r2SCAN predicts that CaHfO<sub>3</sub> in No. 148 (partner: Ru(0001)) has a W<sub>adh</sub> with Ru(0001) (DFT, r²SCAN) of 0.36 J m-2, a ratio of work of adhesion to work of cohesion for the interface with Ru(0001) (DFT-r2SCAN) of 0.06 and a r2SCAN interface energy with Ru(0001) of 3.43 J m-2.

r2SCAN predicts that CaZnHf<sub>2</sub>O<sub>6</sub> in No. 148 (partner: Ru(0001)) has a W<sub>adh</sub> with Ru(0001) (DFT, r²SCAN) of 0.67 J m-2 and a ratio of work of adhesion to work of cohesion for the interface with Ru(0001) (DFT-r2SCAN) of 0.12.